1. AlFeY₃S₇ (P6₃): DFT-r2SCAN distance to the next valence band of its spin 0.80 eV
2. TaCa₄N₄ (P1̄): DFT-r2SCAN bulk over shear modulus 2.39, longitudinal sound speed 5.73 km/s, transverse sound speed 2.97 km/s, mean sound speed 3.32 km/s, Debye temperature 388 K, minimum lattice thermal conductivity 1.0 W/(m K)
3. Ba5Mg4In4 (I4/m): DFT-r2SCAN resistivity times mean free path along worst axis 39.6 ×10⁻¹⁶ Ω m², spin polarisation of current -9 %
4. AuCsP (Cmce): r2SCAN+rVV10 electrons per atom (filled shells, Cs 5p) 6.0, band centre from the valence band top (filled shells, Cs 5p) -9.43 eV, electrons per atom (filled shells, Au 5d) 9.7, band centre from the valence band top (filled shells, Au 5d) -4.20 eV, electrons per atom (filled shells, P 3p) 4.0, band centre from the valence band top (filled shells, P 3p) -3.00 eV